DFT results

[r²SCAN+rVV10 with HSE06 band edges] silicon(110) (Fd-3m) with an InGa3N4(010) (Cm) [wurtzite (11-20)] overlayer, lattice match 2: VBM of InGa3N4 relative to Si = -1.62 eV, CBM of InGa3N4 relative to Si = -0.544 eV
[r²SCAN+rVV10] magnesium silicon nitride (010) (Pna21) on top of alumina(01-12) (R-3c): ideal work of separation (W_sep) = 3.48 J m-2, shortest distance across the interface = 1.73 angstrom, interface dipole Δ = -0.397 eV
[r²SCAN+rVV10] Pm-3m CoGa(110) on P63/mmc MnTe(10-12), fit 2 (remark: this method failed a lab check: work of separation): ideal work of separation (W_sep) = 1.73 J m-2
[r²SCAN+rVV10] dimolybdenum carbide (010) (Pbcn) on top of tungsten carbide (11-20) (P-6m2): ideal work of separation (W_sep) = 5.65 J m-2, shortest distance across the interface = 2.05 angstrom, contact potential difference (CPD) = -0.402 eV